First-principles data

formula & space group & case & method & remark & result \\
\hline
O$_{8}$Ta$_{3}$V (20$\bar{1}$) surface & Cm, #8 & top layer TaO, then O & DFT (r2SCAN) & - & electron work function 4.01 eV \\
FO$_{3}$ScTe & Pnna, #52 & antisite tellurium on the scandium sublattice (Te$_{\mathrm{Sc}}$), site 4d at 0.07 0.25 0.25 & r²SCAN with HSE06 band edges & further charges may be stable & charge-state transition level (−/+) referenced to the VBM 2.80 eV; charge-state transition level (−/+) under the CBM 1.79 eV \\
Ca$_{2}$NiO$_{6}$Ru (31$\bar{1}$) surface & C2/m, #12 & top layer a half-occupied layer of O, then a half-occupied layer of O and O & DFT (r2SCAN) & - & Ru magnetic moment (topmost sites, within atomic spheres) 0.75 μB; Ni magnetic moment (topmost sites, within atomic spheres) 1.47 μB \\
BaCaZn & P4/nmm, #129 & - & r²SCAN+rVV10 & - & shortest Ca–Zn distance 3.16 angstrom; shortest Ba–Zn distance 3.47 angstrom \\
Mg$_{2}$P$_{4}$SiSn & I$\bar{4}$, #82 & antisite silicon on the tin sublattice (Si$_{\mathrm{Sn}}$), in the growth that favours it most & r²SCAN with HSE06 band edges & - & E$_{form}$ at the VBM (q = +2) 0.72 eV; E$_{form}$ at the VBM (q = 0) 0.19 eV \\
CuOSeY & P4/nmm, #129 & antisite yttrium on the copper sublattice (Y$_{\mathrm{Cu}}$) & r²SCAN with HSE06 band edges & - & luminescence band width at room temperature for capture of a hole by the defect with charge +1 0.37 eV \\
Mn$_{2}$S$_{6}$Ta (20$\bar{3}$) surface & C2/m, #12 & top layer S, then S, TaS (out of TaS$_{2}$), MnS (out of MnS$_{2}$) and MnS$_{2}$ and, on the other side, top layer S (out of MnS$_{2}$), then S (out of TaS$_{2}$), S, Mn, S, Mn and TaS$_{2}$ & r²SCAN+rVV10 & - & γ$_{avg}$ 0.32 J m⁻²; average of the principal surface stresses (mean of both faces, tension positive) 0.2 N/m \\
cristobalite-type BPO4 & I-4 & interstitial Cu, in the growth that favours it most & r²SCAN with HSE06 band edges & further charges may be stable & E$_{form}$ (E$_{F}$ at midgap) 2.63 eV \\
CaZn2Sb2 & P-3m1 & interstitial H, in the growth that favours it most & r²SCAN+rVV10 with HSE06 band edges & further charges may be stable & E$_{form}$ at the VBM (q = +1) 1.65 eV; E$_{form}$ at the VBM (q = -1) 1.70 eV \\
Al$_{8}$Ca$_{3}$Sc (0001) surface & R3m, #160 & top layer Ca, then Al, Ca, 3 Al and Sc and, on the other side, top layer 3 Al, then Ca & DFT (r2SCAN) & - & γ$_{avg}$ 1.04 J m⁻²; average of the principal surface stresses (mean of both faces, tension positive) 1.4 N/m \\
As$_{2}$SSe$_{2}$ & C2/m, #12 & substitutional fluorine on the sulfur site (F$_{\mathrm{S}}$) & r²SCAN+rVV10 with HSE06 band edges & - & zero-phonon line for electron capture in charge state 0 0.67 eV; E$_{rel}$ (e⁻ capture at q = 0) 0.40 eV; mean phonon energy E$_{ph}$ for capture of an electron by the 0 charge state 19 meV; lower-bound estimate of the Huang–Rhys parameter S for electron trapping in charge state 0 21.3; classical activation energy for non-radiative electron capture by a centre of charge 0 0.04 eV \\
AsMgPSn (010) surface & Cc, #9 & top layer Mg, then SnAsP, from the bulk band edges & r²SCAN+rVV10 & - & EA 4.08 eV \\